Computed values

Q: What does PBEsol give for Cu grain-boundary diffusion in the (11-22)[1-100] symmetric tilt GB of HCP Ru (remark: the same calculation in r2SCAN missed its lab check)?
A: The migration barrier of the pair of substitutional Cu and a vacancy on Ru sites (along [1-100]) is 1.93 eV and the migration barrier of the pair of substitutional Cu and a vacancy on Ru sites (along [11-2-3]) is 1.35 eV.

Q: What does PBEsol give for Cu diffusion along the coincidence interface of Ru(0001) with Ti-terminated TiN(111) (matched at 16:13 surface cells, rotated by 13.9°, TiN strained by 0.3% and 0.3%) (remark: the same calculation in r2SCAN missed its lab check; an idealized interface)?
A: The migration barrier of the pair of substitutional Cu and a vacancy on Ru sites (along [2-1-10]) is 2.44 eV and the migration barrier of the pair of substitutional Cu and a vacancy on Ru sites (along [01-10]) is 2.44 eV.